Simulation summary

According to HSE06, CHN<sub>5</sub>O<sub>2</sub> (space group P2<sub>1</sub>) has a calculated minimum vertical gap between the valence and conduction bands of 4.91 eV and a calculated band-gap energy (incl. SOC) of 4.86 eV.
According to HSE06, As<sub>2</sub>Cl<sub>2</sub>Cs<sub>5</sub> (space group Cmce) has a calculated minimum vertical gap between the valence and conduction bands of 0.80 eV.
At the HSE06 level, KNiS<sub>3</sub>Ti (space group P2<sub>1</sub>/m) shows a calculated minimum vertical gap between the valence and conduction bands of 1.14 eV.
According to HSE06, Pb8O5(AsO4)2 (space group C2/m) has a calculated minimum vertical gap between the valence and conduction bands of 3.35 eV, a calculated band-gap energy (incl. SOC) of 3.01 eV and a calculated smallest direct gap including spin–orbit coupling (SOC) of 3.21 eV.
According to HSE06, CaCu<sub>2</sub>F<sub>9</sub>Rb<sub>3</sub> (space group P-3m1) has a calculated minimum vertical gap between the valence and conduction bands of 3.43 eV.
According to r²SCAN, Br<sub>3</sub>Cu<sub>3</sub>P<sub>4</sub>S<sub>3</sub> (space group Pnma) has a calculated minimum vertical gap between the valence and conduction bands of 1.73 eV.
According to HSE06, C<sub>10</sub>H<sub>12</sub>ClN<sub>3</sub>O<sub>3</sub>S (space group Cc) has a calculated minimum vertical gap between the valence and conduction bands of 4.88 eV and a calculated band-gap energy (incl. SOC) of 4.88 eV.
According to HSE06, CrNaO<sub>4</sub>Sr (space group P2<sub>1</sub>/m) has a calculated minimum vertical gap between the valence and conduction bands of 2.49 eV.
At the HSE06 level, C<sub>32</sub>H<sub>30</sub>S<sub>2</sub> (space group P-1) shows a calculated minimum vertical gap between the valence and conduction bands of 2.84 eV and a calculated band-gap energy (incl. SOC) of 2.82 eV.
According to HSE06, LiMnNiO<sub>4</sub> (space group Imma) has a calculated minimum vertical gap between the valence and conduction bands of 2.41 eV.
According to r2SCAN+U, Fr<sub>2</sub>O<sub>14</sub>Pu<sub>3</sub>Te<sub>2</sub> (space group P-1) has a calculated minimum vertical gap between the valence and conduction bands of 1.61 eV and a calculated band-gap energy (incl. SOC) of 1.49 eV.
At the HSE06 level, PS<sub>4</sub>Sr<sub>6</sub> (space group Cmcm) shows a calculated minimum vertical gap between the valence and conduction bands of 0.31 eV.
At the HSE06 level, Cs2YNpS4 (space group P2/m) shows a calculated minimum vertical gap between the valence and conduction bands of 1.81 eV.
According to HSE06, B<sub>2</sub>BaGeSe<sub>6</sub> (space group P1) has a calculated minimum vertical gap between the valence and conduction bands of 2.87 eV and a calculated band-gap energy (incl. SOC) of 2.59 eV.
At the GW (G₀W₀@r2SCAN) level, Al<sub>2</sub>AsSb (space group I-42d) shows a calculated minimum vertical gap between the valence and conduction bands of 2.12 eV, a quasiparticle renormalization factor Z at the VBM of 0.78, a Z factor at the conduction band edge of 0.80, a calculated band-gap energy (incl. SOC) of 1.99 eV and a calculated smallest direct gap including spin–orbit coupling (SOC) of 1.99 eV.
At the HSE06 level, LiO<sub>5</sub>SiTa (space group C2/c) shows a calculated minimum vertical gap between the valence and conduction bands of 5.45 eV, a calculated band-gap energy (incl. SOC) of 5.41 eV and a calculated smallest direct gap including spin–orbit coupling (SOC) of 5.41 eV.
At the HSE06 level, Na<sub>2</sub>Te<sub>6</sub>Ti<sub>2</sub>U (space group C2/m) shows a calculated minimum vertical gap between the valence and conduction bands of 1.31 eV.
At the HSE06 level, Ga<sub>2</sub>O<sub>7</sub>Ti<sub>2</sub> (space group P2<sub>1</sub>/c) shows a calculated minimum vertical gap between the valence and conduction bands of 5.07 eV and a calculated band-gap energy (incl. SOC) of 5.03 eV.
According to HSE06, beta-AlCaF<sub>5</sub> has a calculated minimum vertical gap between the valence and conduction bands of 9.64 eV and a calculated band-gap energy (incl. SOC) of 9.64 eV.
At the HSE06 level, Li<sub>3</sub>S<sub>8</sub>SnY<sub>3</sub> (space group R-3m) shows a calculated minimum vertical gap between the valence and conduction bands of 1.70 eV, a calculated band-gap energy (incl. SOC) of 1.67 eV and a calculated smallest direct gap including spin–orbit coupling (SOC) of 1.69 eV.
At the r2SCAN+rVV10 level, F<sub>4</sub>O<sub>2</sub>Zn<sub>2</sub> (space group C2/m) shows a calculated minimum vertical gap between the valence and conduction bands of 3.22 eV.
At the r²SCAN level, F<sub>8</sub>Na<sub>2</sub>PmY (space group I-4m2) (remark: 4f levels left out) shows a calculated minimum vertical gap between the valence and conduction bands of 7.75 eV.
At the HSE06 level, K<sub>2</sub>O<sub>5</sub>Ti<sub>2</sub> (space group C2/m) shows a calculated minimum vertical gap between the valence and conduction bands of 5.06 eV and a calculated band-gap energy (incl. SOC) of 5.05 eV.
At the HSE06 level, GeK<sub>2</sub>Se<sub>3</sub> (space group P-1) shows a calculated minimum vertical gap between the valence and conduction bands of 2.77 eV and a calculated band-gap energy (incl. SOC) of 2.66 eV.
According to HSE06, Br<sub>5</sub>FePd (space group C2/c) has a calculated minimum vertical gap between the valence and conduction bands of 1.52 eV.
According to HSE06, half-Heusler CoSnTa (space group F-43m) has a calculated minimum vertical gap between the valence and conduction bands of 1.97 eV, a calculated band-gap energy (incl. SOC) of 1.43 eV and a calculated smallest direct gap including spin–orbit coupling (SOC) of 1.68 eV.
At the r2SCAN+U+rVV10 level, Cl<sub>6</sub>CoCsNi (space group P312) shows a calculated minimum vertical gap between the valence and conduction bands of 2.22 eV.
According to HSE06, BaCu<sub>2</sub>S<sub>2</sub> (space group P-3m1) has a calculated minimum vertical gap between the valence and conduction bands of 1.97 eV and a calculated band-gap energy (incl. SOC) of 1.83 eV. As measured, BaCu2S2 (α, Pnma) has a band gap of 2.3 eV.
According to HSE06, CaSb3O4Br3 (space group I4mm) has a calculated minimum vertical gap between the valence and conduction bands of 1.92 eV, a calculated band-gap energy (incl. SOC) of 1.66 eV and a calculated smallest direct gap including spin–orbit coupling (SOC) of 1.86 eV.
According to r2SCAN+rVV10, AgCl<sub>5</sub>CsLa (space group C2/c) has a calculated minimum vertical gap between the valence and conduction bands of 3.89 eV.
According to HSE06, AlAsS<sub>4</sub> (space group I-4) has a calculated minimum vertical gap between the valence and conduction bands of 3.01 eV and a calculated band-gap energy (incl. SOC) of 2.67 eV.
According to HSE06, CuF<sub>6</sub>LiMg (space group P4<sub>2</sub>nm) has a calculated minimum vertical gap between the valence and conduction bands of 4.12 eV.